Calculated properties

## clean Si(001)-2×1, reaction PH3(g) → PH2* + H* (dissociative adsorption) at neighbouring atoms of two dimers in one row (bare Si and bare Si), 2.36 nm² cell
r2SCAN+rVV10 results
d(P–Si) at the TS (bond formed): 2.26 Å
d(H–Si) at the TS (bond formed): 1.86 Å
R(P-H) in the transition-state geometry, bond broken: 1.72 Å
lower bound on the imaginary vibrational wavenumber of the transition state: 936 cm-1